β-Ga2O3, titanium diffusing interstitially, q = +4 by RPA+ on r2SCAN's orbitals (remark: this method missed its lab check) → migration energy barrier in the [0 0 1] direction 0.87 eV
SrTiO3 [I4/mcm], Be migration by the interstitial mechanism, tetragonal, charge +2 by HSE06 hybrid DFT → 3D migration barrier 1.30 eV
ZnS, N migration by the interstitial mechanism, zinc-blende, charge -1 by CCSD(T) embedded in RPA+ (remark: this method missed its lab check) → 3D migration barrier 1.55 eV
Si, silicon-vacancy-assisted migration of silicon-site tin, q = 0 by RPA+ on r2SCAN's orbitals (remark: In r2SCAN, at the lowest form, the triplet lies only +0.04 eV from the closed shell before it relaxes, and it has a path only in the smaller cell; this method missed its lab check) → 3D migration barrier 1.55 eV
Ga7AlP8 [F-43m], Al migration by the interstitial mechanism, charge: 3, path: the easiest by r2SCAN on a learned potential's paths → migration energy 1.23 eV
SiC, P migration by the interstitial mechanism, 4H, charge -1 by HSE06 hybrid DFT (remark: this method missed its lab check) → migration barrier in the (0 0 1) plane 1.41 eV
BN, K migration by the interstitial mechanism, zinc-blende, charge +1 by r2SCAN meta-GGA (remark: this method missed its lab check) → 3D migration barrier 1.49 eV
bulk 2H-WS2 [P63/mmc], molybdenum diffusing interstitially, q = 0 by r2SCAN meta-GGA (remark: r2SCAN's barrier changed by -0.24 eV from the smaller supercell to the larger, so it may not be converged in the cell's size; In r2SCAN, at the lowest form or the saddle, the supercell's whole layers have slid past each other by 0.3 Å, which one atom in a real crystal can't cause, so the real barrier may differ) → migration barrier in the (0 0 1) plane 0.51 eV
GaN, gallium-vacancy-assisted migration of gallium-site magnesium, q = -4 by RPA+ on r2SCAN's orbitals (remark: The guest and the vacancy have formal charges of one sign, so they may repel, and be kept together only by the definition; this method missed its lab check) → migration barrier in the (0 0 1) plane 2.24 eV
Ti [P63/mmc], O migration by the interstitial mechanism, hcp by r2SCAN meta-GGA → 3D migration barrier 2.25 eV
M'-LuTaO4, oxygen vacancy hopping, ion charge: -2, path: the easiest by r2SCAN on a learned potential's paths → migration energy 1.08 eV
InP, phosphorus-vacancy-assisted migration of phosphorus-site sulfur, q = +2 by RPA+ on HSE06's orbitals (remark: The guest and the vacancy have formal charges of one sign, so they may repel, and be kept together only by the definition; The program warned of gap_may_close; this method missed its lab check) → 3D migration barrier 2.33 eV
zircon-type HfSiO4 [I41/amd], antimony diffusing interstitially, q = +3 by r2SCAN meta-GGA → energy barrier for migration along [0 0 1] 1.80 eV, activation barrier for 3D migration (upper bound) 2.40 eV
Sc2O3, Na migration by the interstitial mechanism, bixbyite, charge +1 by RPA+ on r2SCAN's orbitals (remark: this method missed its lab check) → 3D migration barrier 1.63 eV
ZrO2, Ag migration by the interstitial mechanism, monoclinic, charge +2, unpaired electrons: 1 by r2SCAN meta-GGA (remark: this method missed its lab check) → 3D migration barrier 2.67 eV
ZnO, helium diffusing interstitially, q = 0 by RPA+ on HSE06's orbitals (remark: this method missed its lab check) → migration energy barrier in the [0 0 1] direction 0.98 eV
ordered zinc-blende InGaAs2, silicon diffusing interstitially, q = +2 by RPA+ on HSE06's orbitals (remark: The program warned of gap_may_close) → migration barrier in the (0 0 1) plane 0.73 eV
CsCl-type CsCl, chlorine vacancy hopping, q = +1 by CCSD(T) embedded in RPA+ (remark: not checked against measurements) → single-hop diffusion barrier at the shortest hop distance of 4.14 Å 0.33 eV
bixbyite In2O3 [Ia-3], magnesium diffusing interstitially, q = +2 by r2SCAN meta-GGA → 3D migration barrier 1.16 eV
GaAs, carbon diffusing interstitially, q = 0, unpaired electrons: 2 by r2SCAN meta-GGA (remark: The search reached its limit of time before it had tried every likely hop, so a lower path is likelier than usual; If the spin changes on the way, to 0 unpaired electrons, the barrier in r2SCAN could be as low as 0.86 eV; If the spin changes on the way, to 0 unpaired electrons, the barrier in HSE06 could be as low as 0.87 eV) → 3D migration barrier 1.09 eV
rutile SnO2 [P42/mnm], fluorine diffusing interstitially, q = -1 by r2SCAN meta-GGA → energy barrier for migration along [0 0 1] 0.09 eV, activation barrier for 3D migration (upper bound) 1.45 eV
ordered ferroelectric HfZrO4, argon diffusing interstitially, q = 0 by RPA+ on HSE06's orbitals (remark: r2SCAN's barrier changed by -0.35 eV from the smaller supercell to the larger, so it may not be converged in the cell's size; r2SCAN's value in the smaller cell, where this and the later corrections are taken, differs from the larger cell's by 0.34 eV; this method missed its lab check) → migration energy barrier in the [0 0 1] direction 1.54 eV
GeO2, Ag migration by the interstitial mechanism, rutile, charge +1 by RPA+ on r2SCAN's orbitals (remark: this method missed its lab check) → migration energy barrier in the [0 0 1] direction 0.17 eV
trippkeite CuAs2O4, copper vacancy hopping, ion charge: 2, path: the easiest by r2SCAN on a learned potential's paths → migration energy 1.00 eV
Ga3AlN4 [Cm], nitrogen vacancy hopping, ion charge: -3, path: the easiest by r2SCAN on a learned potential's paths → migration energy 2.69 eV
MgO, sulfur diffusing interstitially, q = +2 by RPA+ on r2SCAN's orbitals (remark: this method missed its lab check) → migration barrier in the (1 1 1) plane 0.57 eV
bixbyite Y2O3 [Ia-3], silicon diffusing interstitially, q = 0 by r2SCAN meta-GGA → 3D migration barrier 1.48 eV
ordered crystalline InGaZnO4 [P2/m], tantalum diffusing interstitially, q = +5 by HSE06 hybrid DFT (remark: The r2SCAN search in the smaller supercell gave a path whose top lies 0.4 eV above this path's highest saddle in that same cell; In r2SCAN a form with the displaced host atom further from the guest, or the host further rearranged, lies up to 1.2 eV below the lowest compact form) → energy barrier for migration along [0 1 0] 1.66 eV
HfO2, O migration by the vacancy mechanism, polar orthorhombic, charge +2 by RPA+ on HSE06's orbitals (remark: not checked against measurements) → single-hop diffusion barrier at the shortest hop distance of 2.52 Å 0.59 eV
Ge [Fd-3m], Mg migration by the interstitial mechanism, diamond-cubic, charge +2 by r2SCAN meta-GGA → 3D migration barrier 0.78 eV
La2MoO6 [P21/c], lanthanum diffusing interstitially, ion charge: 3, path: the easiest by r2SCAN on a learned potential's paths → migration energy 1.41 eV
Cu2In2Se3S [C2], copper vacancy hopping, ion charge: 1, path: the easiest by r2SCAN on a learned potential's paths → migration energy 1.11 eV